AgNi2PdO4 (silver nickel palladium oxide) (space group C2/m) by r2SCAN meta-GGA → volume 11 Å³/atom
Sc3N2Se (space group P6_3/mmc) by r2SCAN meta-GGA → volume 14 Å³/atom
CsBi3Ge2As6O24 (space group P-3) by r2SCAN meta-GGA → volume 13 Å³/atom
Na2BiTi2NbO3F12 (space group Cc) by r2SCANh → volume 14 Å³/atom